Computed values

formula  space group  system  measured  functional  remark  result
orthorhombic V3C (100)  Pmmn  10.4 Å film  -  HSE  doubtful: it includes the strain energy of another functional's geometry  surface energy 3.02 J/m2
scheelite-type ScVO4  I41/a  neutral V vacancy, 24-atom cell  -  r²SCAN  -  mean outward shift of the defect site's first shell of neighbours 0.195 Å; largest shift of a host atom 0.204 Å
monoclinic AgCuAl (010)  P21/m  6.6 Å film  -  optPBE-vdW  doubtful  work function 4.64 eV
cubic Hf4Co7Ge6  Im-3m  Nb_Co center (6-fold site), 1 in 14  -  HSE  -  density of states within about 0.4 eV of the Fermi level 0.303 states/eV per atom
tetragonal Ca2Ir2GeSi  P4mm  neutral V_Ca center (14-fold site), 24-atom cell  -  HSE  -  density of states within about 0.4 eV of the Fermi level 0.371 states/eV per atom
tetragonal CsK2Br3  I4/mmm  -  -  HSEsol  -  bulk modulus 14 GPa
pyrite-type PbO2  -  -  PbO2 (β, P42/mnm): optical gap 1.7 eV  r²SCAN0+SOC  doubtful: the run may have ended in a false, metastable or unconverged electronic or spin state  calculated widest gap near the Fermi level 1.030 eV; calculated gap between filled and empty levels 1.030 eV
LiCd2AlSe4  I-4  Ga substituting for Al, 1 in 5  -  HSE  -  calculated widest gap near the Fermi level 2.598 eV; calculated gap between filled and empty levels 2.598 eV
Pb2O3  -  (001) thin film, about 9 Å thick, with Sn for the outermost Pb  -  r²SCAN  -  electron affinity 4.63 eV
L12 Fe3Pt  -  As_Fe center, 1 in 24  -  GGA-PBEsol  -  substitution energy -0.27 eV
cubic Li3Tl  Fm-3m  Ge_Tl center, 1 in 8  -  HSE  -  substitution energy -0.33 eV
tetragonal Hf2Pd3Ag  P4mm  neutral C_i center, 24-atom cell, from the pure elements  -  HSE  doubtful: it includes the strain energy of another functional's geometry  formation energy 1.44 eV
orthorhombic Li9BiSb2 (001)  Immm  20.8 Å film  -  GGA-PBEsol  -  calculated smallest direct gap 0.709 eV
MoTlOI4  P1  -  -  rVV10  not the ground state; doubtful: the moment doesn't fit the electron count, so bands are partly filled on this k-mesh  largest spin moment on one atom 0.450 μB
tetragonal Mg2Pt9Sn  P4/mmm  neutral V_Pt center (site 3 of 4), 24-atom cell  -  SCAN  -  density of states within about 0.4 eV of the Fermi level 0.640 states/eV per atom
chalcopyrite ZnGeAs2  -  B_Ge center, 1 in 8  undoped ZnGeAs2 (chalcopyrite, I-42d): band gap 1.15 eV (300 K)  TM  -  calculated widest gap near the Fermi level 0.698 eV; calculated gap between filled and empty levels 0.000 eV
cubic Zr3Al2O  P4132  Cl_O center, 1 in 4  -  r²SCAN+D3(BJ)-ATM  -  substitution energy 4.06 eV
Sr4Po3S  Pm-3m  -  -  HSE  -  calculated band gap 2.45 eV
orthorhombic Bi2SSe2 (001)  Pnma  17.3 Å film  -  r²SCAN+rVV10  -  ionization potential 5.51 eV
tetragonal SrAu2ZnSn  I-4m2  -  -  GGA-PBEsol  -  density of states within about 0.2 eV of the Fermi level 0.502 states/eV per atom; shear modulus (Hill average) 16.19 GPa; Young's modulus (Hill average) 45.21 GPa; elastic constant C11 87.44 GPa; elastic constant C12 53.25 GPa; elastic constant C13 74.38 GPa
hexagonal ScTiSnN  P63mc  -  -  HSE  -  density of states within about 0.4 eV of the Fermi level 0.391 states/eV per atom
tetragonal Ca2Mg3Y  P4/mmm  Zn_Mg center (14-fold site), 1 in 12  -  r²SCAN  -  substitution energy -0.31 eV
monoclinic CuC4N2H4Cl2  C2/m  -  -  r²SCAN+D3(BJ)  doubtful  hole mass (harmonic mean over directions) 1.867 m_e
trigonal IrSn  P-3m1  Sb_Ir center, 1 in 18  -  MS-PBEl  -  density of states within about 0.4 eV of the Fermi level 0.448 states/eV per atom
monoclinic In2Al6AsPSb6  Cm  -  -  GGA-PBEsol  -  volume 28.5 Å³/atom
orthorhombic Sc4SbTe3  Cmmm  neutral Sc_i center, 32-atom cell  -  GGA-PBEsol  -  density of states within about 0.4 eV of the Fermi level 0.692 states/eV per atom
rhombohedral Y8P3Te4Se  R-3m  Zr_Y center (next to 3 P and 3 Te), 1 in 16  -  HSE  -  substitution energy 1.21 eV
orthorhombic SnGe2Si5  Pmm2  neutral V_Ge center (site 2 of 2), 32-atom cell, from the pure elements  -  PET-OMat-S (machine-learned potential)  -  formation energy 2.72 eV
monoclinic MgPbBr4  P2/m  2D sheet, 2 layers  -  TASK  -  calculated band gap 4.56 eV
tetragonal Hf2Al (100)  I4/mcm  10.1 Å film  -  r²SCAN  -  work function 3.23 eV
rhombohedral Y3N2  R-3m  neutral V_Y center (3-fold site), 35-atom cell  -  r²SCAN  -  density of states within about 0.4 eV of the Fermi level 0.532 states/eV per atom
cubic perovskite BaNbO3  Pm-3m  Sb substituting for Nb, 1 in 7  -  N12  -  density of states within about 0.4 eV of the Fermi level 0.230 states/eV per atom